Within HISS, the hydrogen interstitial (H_i) in the vicinity of the monolayer MoS2/a-SiO2 interface (depth 0.4 Å in 1L-MoS2 (from interface 2), 1 O neighbours at q = +1, 1 S neighbours at q = -1) (remark: one site in one model; a metastable level in HSE06; the same calculation in HSE06 missed its lab check) is found to have a Fermi level at the 0/-1 charge-state crossover, relative to the monolayer MoS2 VBM of 1.99 eV.